| formula | case | functional | remark | result |
|---|---|---|---|---|
| OH-terminated amorphous SiO2 (4.1 OH nm⁻²) | band of the twist of CH2 bonded to C and Si (mixed with the rock of CH3 bonded to C; the lower in wavenumber of 2 such; one mode per cell) at the reacting site after the step O-H* + O-Si(nPr)Cl2* → (O)2Si(nPr)Cl* + HCl (earlier: Si(nPr)Cl3 binds at O-H and loses Cl as HCl), A_cell = 1.5 nm² | rev-vdW-DF2 | not checked against measurements; one small patch, and a learned potential made the glass; the product may have lower forms | infrared intensity (per cell, field normal to the surface) 0.7 km/mol |
| Si(100)-(2×1), with one H on each dimer atom | band of the C-C stretch of CH3 bonded to C (mixed with the symmetric N-C stretch of CH2 bonded to C and N; the 2nd highest in wavenumber of 3 such; one mode per cell) at the reacting site after the step Si-H* + Hf(NEt2)4 → Si-Hf(NEt2)3* + HNEt2, 1.2 nm² cell | GGA-PBEsol | not checked against measurements; the product may have lower forms; rough, from few k-points | infrared intensity (per cell, summed over both in-plane directions) 86 km/mol |